{"compound": "PtIrSi2", "space_group": "P21/m", "method": "SevenNet-l3i5 (machine-learned potential)", "formation energy [eV per atom]": -0.7}
{"compound": "AlInGe", "space_group": "P63/mmc, hexagonal", "system": "at 6 GPa", "method": "DFT (PBE)", "volume [Å³ per atom]": 20}
{"compound": "TiHf2S6", "system": "nanosheet, -1.5% biaxial strain in its plane", "method": "DFT (PBE)", "ionization energy [eV]": 6.3}
{"compound": "Al4Ni2NbTa", "space_group": "Cm, monoclinic", "system": "at 7.5 GPa", "method": "DFT (PBEsol)", "lattice constant a [Å]": 8.770, "lattice constant b [Å]": 3.718, "lattice constant c [Å]": 7.466, "density [g/cm³]": 7.518, "mean distance to the nearest neighbour [Å]": 2.614, "shortest distance from Ta to its first shell of neighbours [Å]": 2.637}
{"compound": "TaPO", "space_group": "P21/c, monoclinic", "method": "TPSS", "density of states within about 0.4 eV of the Fermi level [states/eV per atom]": 0.371}
{"compound": "AlScBN3", "space_group": "P3m1, trigonal", "method": "DFT (PBE)", "density [g/cm³]": 3.312, "mean distance to the nearest neighbour [Å]": 1.768, "lattice constant a [Å]": 3.096, "lattice constant c [Å]": 15.07, "mean distance from the Sc site to its 4 nearest neighbours [Å]": 2.029}
{"compound": "scheelite WSrO4", "space_group": "I41/a, tetragonal", "system": "-1.5% biaxial strain in the (001) plane", "method": "PET-OMAD-S (machine-learned potential)", "energy relative to the unstrained cell [meV/atom]": 3.026, "mean in-plane stress, positive in tension [GPa]": -2.310}
{"compound": "Sn4GeSi7", "space_group": "Pm, monoclinic", "method": "GFN1-xTB (tight binding)", "bulk modulus [GPa]": 73}
{"compound": "PdSe2O5", "space_group": "C2/c, monoclinic", "system": "+2.25% shear strain between [001] and [010]", "method": "rev-vdW-DF2", "mean distance to the nearest neighbour [Å]": 1.773, "shortest distance from Se to its first shell of neighbours [Å]": 1.715, "longest distance from Se to its first shell of neighbours [Å]": 1.825}
{"compound": "NiPtRu2", "space_group": "P4mm, tetragonal", "method": "DFT (PBE)", "lattice constant a [Å]": 2.697, "lattice constant c [Å]": 7.464, "density [g/cm³]": 13.95, "mean distance to the nearest neighbour [Å]": 2.629, "shortest distance from Ni to its first shell of neighbours [Å]": 2.611, "longest distance from Ni to its first shell of neighbours [Å]": 2.697}
{"compound": "Cu3Sn5O8", "space_group": "P4mm, tetragonal", "system": "-0.75% biaxial strain in the (001) plane", "method": "rev-vdW-DF2", "density of states within about 0.4 eV of the Fermi level [states/eV per atom]": 0.264, "energy relative to the unstrained cell [meV/atom]": 1.316, "mean in-plane stress, positive in tension [GPa]": -1.540}
{"compound": "ordered GaTe0.25Se0.75", "space_group": "P3m1, trigonal", "method": "r2SCAN+D4", "calculated smallest direct gap [eV]": 1.015}
{"compound": "SnSe2O6", "space_group": "Pa-3, cubic", "system": "-0.75% uniaxial strain along [001]", "method": "PET-MAD-S 1.6 (machine-learned potential)", "energy relative to the unstrained cell [meV/atom]": 0.063, "uniaxial stress, positive in tension [GPa]": -0.196}
{"compound": "AlCo", "space_group": "Pmm2, orthorhombic", "system": "-1.5% uniaxial strain along [001]", "method": "DFT (PBE)", "magnetic moment [μB per atom]": 0.4}
{"compound": "L10 PtMn", "system": "+1% biaxial strain in the (001) plane", "lab value": "unstrained PtMn (tetragonal, P4/mmm): ordered moment 4.3 μB (for Mn, 290 K)", "method": "RPBE", "remark": "doubtful: the run may have ended in a false, metastable or unconverged electronic or spin state", "density of states within about 0.4 eV of the Fermi level [states/eV per atom]": 0.521, "largest spin moment on one atom [μB]": 3.475}
{"compound": "CuBa2Se3", "space_group": "P-6, hexagonal", "method": "SevenNet-0 (machine-learned potential)", "elastic constant C11 [GPa]": 31.12, "elastic constant C12 [GPa]": 39.33, "elastic constant C13 [GPa]": 15.81, "elastic constant C33 [GPa]": 54.04, "elastic constant C44 [GPa]": 6.92}
{"compound": "Ga6PAs2Sb3", "space_group": "P3m1, trigonal", "system": "on the lattice of In6PAs2Sb3", "method": "r2SCAN meta-GGA", "lowest optical phonon at the zone centre (negative if imaginary) [cm⁻¹]": 33.02}
{"compound": "ordered Hf0.5Zr0.5N", "space_group": "P4/mmm, tetragonal", "system": "+0.8% biaxial strain in the (001) plane", "method": "DFT (PBE)", "lowest optical phonon at the zone centre (negative if imaginary) [cm⁻¹]": 166.5}
{"compound": "TiCaO3", "space_group": "P4mm, tetragonal", "lab value": "TiCaO3 (perovskite, Pnma): band gap 3.5 eV (approximate)", "method": "GW (G₀W₀@PBE)", "calculated band gap [eV]": 4.3}
{"compound": "La2ScInO6", "space_group": "P21/c", "system": "+2.4% biaxial strain in the (001) plane, other dimensions held", "method": "DFT (PBEsol)", "electron effective mass [electron masses]": 0.56}
{"compound": "Al4Ga4P7As", "space_group": "P3m1, trigonal", "system": "+0.5% uniaxial strain along [0001]", "method": "DFT (PBEsol)", "volume [Å³ per atom]": 21}
{"compound": "SnTiPb2O6", "space_group": "Pmm2, orthorhombic", "system": "+0.75% biaxial strain in the (100) plane", "method": "r2SCAN meta-GGA", "calculated band gap [eV]": 2.3}
{"compound": "ordered Mg0.4Zn0.6O", "space_group": "R-3m, rhombohedral", "system": "at 3 GPa", "lab value": "Mg0.4Zn0.6O (alloy, wurtzite, P63mc): optical gap 4.35 eV (film, 298 K, direct-gap plot, excitonic edge, barrier layer, optical transmittance)", "method": "DFT (PBE)", "calculated smallest direct gap [eV]": 1.738}
{"compound": "Sn3SSe5", "system": "nanosheet, +2% biaxial strain in its plane", "method": "RPBE", "calculated smallest direct gap [eV]": 0.998}
{"compound": "SnSi5C3Ge3", "space_group": "Cm, monoclinic", "method": "r2SCAN meta-GGA", "formation energy [eV per atom]": 0.3}
{"compound": "GeSiO4", "space_group": "P2/m", "method": "revTPSS", "remark": "doubtful: it includes the strain energy of another functional's geometry", "energy relative to the Pmn21 order [meV/atom]": -2.709}
{"compound": "SbAlN2", "space_group": "Pmc21, orthorhombic", "method": "DFT (PBE)", "volume [Å³ per atom]": 18}
{"compound": "Al2RbCsBrCl5", "space_group": "Imm2, orthorhombic", "method": "MACE-MPA-0 (machine-learned potential)", "remark": "doubtful: it relaxed to a cell whose proportions differ from the given one's by over 8%", "formation energy [eV per atom]": -1.6}
{"compound": "HfCl3", "space_group": "P-31m, trigonal", "method": "TPSS", "calculated band gap [eV]": 0.0}
{"compound": "CuNiCo3", "space_group": "R3m, rhombohedral", "method": "SevenNet-0 (machine-learned potential)", "shear modulus (Hill average) [GPa]": 54.20, "Young's modulus (Hill average) [GPa]": 150.2, "elastic constant C11 [GPa]": 346.2, "elastic constant C12 [GPa]": 200.1, "elastic constant C13 [GPa]": 148.4, "elastic constant C33 [GPa]": 296.1}
{"compound": "AlSrLi3Te4", "space_group": "P-43m, cubic", "system": "+2% biaxial strain in the (001) plane", "method": "HSEsol", "calculated smallest direct gap [eV]": 2.001}
{"compound": "CsRbSnI6", "space_group": "P4/nmm", "method": "DFT (PBEsol)", "volume [Å³ per atom]": 42}